First-principles data

We ran PBE+U on NiSnC2O6 (space group R-3, rhombohedral) and found that its volume per atom is 11.7 A^3/atom.
We ran MACE-MPA-0 (machine-learned potential) on Cr2NiO4 (space group Fd-3m, cubic) (-2.25% uniaxial strain parallel to [001]) and found that its strain energy is 2.892 meV/atom and its uniaxial stress (+ tensile, − compressive) is -3.733 GPa.
We ran MS2 on Bi3Sb (space group R3m) (+0.5% biaxial strain in the (0001) plane) and found that its calculated energy gap is 0.00 eV.
We ran PBE on In2Mg2O5 (space group P63/mmc, hexagonal) and found that its ε_s is 14.3.